Calculated properties

The reaction Se-Se + HCl → Se-Cl + H-Se of one molecule with one Se-Se bond in a-As2Se3 (at one 2.35 Å bond picked as typical, with the attacked Se bonded to 1 Se and 1 As, and the leaving Se to 1 Se and 1 As at an angle of 103° to the bond, at the transition state) was studied in r2SCAN+rVV10 (remark: a learned potential made the glass; other bonds change too), where its atoms-in-molecules (AIM) charge on the Se undergoing attack equals -0.12 e, its QTAIM charge of the leaving Se atom equals -0.10 e, its atoms-in-molecules (AIM) net charge of the molecule's chlorine equals -0.55 e and its Bader charge on the transferred H atom equals -0.02 e.